Simulation summary

According to MACE-MPA-0 (machine-learned potential), Al4PAsSb2 in Cm has a formation energy of -0.3 eV/atom.